{"formula": "CsBaBr₃", "sg": "R3c, No. 161", "xc": "HSEsol", "calculated smallest direct gap [eV]": 5.68, "density [g/cc]": 3.72, "energy relative to the most stable decomposition products [meV per atom]": 49, "measured": "CsBaBr3 (phase not stated): density = 3.8 g/cm³ (single crystal, Eu-doped)"}
{"formula": "Sr₃Sm₂Zr₄F₂₈", "sg": "I-42m, No. 121", "xc": "PBE0", "remark": "4f levels left out", "calculated smallest direct gap [eV]": 9.26}
{"formula": "Ba(OH)₂·H₂O", "sg": "Cm, No. 8", "xc": "DFT-r2SCAN", "calculated smallest direct gap [eV]": 5.12}
{"formula": "Mn2PtO6", "sg": "P42/mnm", "xc": "r2SCAN+U", "calculated smallest direct gap [eV]": 0.76}
{"formula": "Na₂W₂O₇", "sg": "Cmc2₁, No. 36", "xc": "DFT-r2SCAN", "calculated smallest direct gap [eV]": 2.88}
{"formula": "trirutile-type Li₂MoF₆", "xc": "DFT-r2SCAN", "calculated smallest direct gap [eV]": 0.58}
{"formula": "Ba₂MgPuO₆", "sg": "Fm-3m, No. 225", "xc": "DFT-HSE06", "calculated smallest direct gap [eV]": 2.72}
{"formula": "Rb2AgI", "sg": "R-3m", "xc": "DFT-HSE06", "calculated smallest direct gap [eV]": 2.14}
{"formula": "MnO", "sg": "P4₂/mnm, No. 136", "xc": "r2SCAN+U+rVV10", "calculated smallest direct gap [eV]": 1.09}
{"formula": "RbTlS2", "sg": "I-4m2", "xc": "DFT-HSE06", "calculated smallest direct gap [eV]": 1.77}
{"formula": "β-LiAlO₂", "xc": "DFT-HSE06", "calculated smallest direct gap [eV]": 7.10}
{"formula": "spinel CdCr2O4", "sg": "Fd-3m", "xc": "DFT-PBE", "calculated smallest direct gap [eV]": 1.45}